First-principles data

the first transition state in the aqueous cleavage of the Si-Ge bond of SiH2-Ge on an edge of a ten-atom cage cut from silicon and capped with H, as on a (100) face, with Si elsewhere (a cluster model of SiGe) by HF (3 further explicit waters, etchant at 1 mol/L, associative path; at this point: Si-F forms and H transfer) was studied in B3LYP-D4/C-PCM, where its Si-Ge distance (bond to the leaving group) equals 2.677 Å, its magnitude of the imaginary frequency equals 44 cm-1, its Si-F distance (forming bond) equals 1.742 Å and its angle between the forming bond and the bond to the leaving group equals 174 degrees.
the second intermediate in the aqueous cleavage of the Si-Ge bond of Si(GeH3)(OH)2-GeH3 (a cluster model of SiGe) by HF (2 further explicit waters, etchant at 1 mol/L, associative path; at this point: with the bond broken and a new group on the center) was studied in B3LYP-D4/C-PCM, where its Si-Ge distance (bond to the leaving group) equals 4.236 Å, its Si-F distance (new bond) equals 1.624 Å and its angle between the new bond and the bond to the leaving group equals 87 degrees.
Within B3LYP-D4/C-PCM, the first intermediate in the aqueous cleavage of the Si-Ge bond of SiH<sub>2</sub>(GeH<sub>3</sub>)-GeH<sub>3</sub> (a cluster model of SiGe) by F⁻ (2 further explicit waters, etchant at 1 mol/L, associative path; at this point: adduct) is found to have a Si-Ge distance (bond to the leaving group) of 2.513 Å, a Si-F distance (new bond) of 1.927 Å and an angle between the new bond and the bond to the leaving group of 177 degrees.
Within B3LYP-D4/C-PCM, TS2, oxidation of Si-Ge by H<sub>2</sub>O<sub>2</sub> in water, cluster SiF<sub>3</sub>-Ge(GeH<sub>3</sub>)<sub>3</sub> (model of SiGe) (3 further explicit waters, etchant at 1 mol/L, multistep oxidation; at this point: Ge-O forms, Si-Ge breaks, O-O breaks and H transfer) is found to have a Si-Ge distance (bond to the leaving group) of 2.501 Å and a magnitude of the imaginary frequency of 461 cm-1.